Computed values

C10H12CoN2O8S2 in C2/c was studied in r2SCAN+rVV10, where its magnetic moment equals 0.09 Bohr magnetons per atom. Within r2SCAN+U+rVV10, monoclinic Ag1 Cl6 Co2 Tl1 in No. 15 is found to have a cell volume per atom of 25.2 Å^3/atom.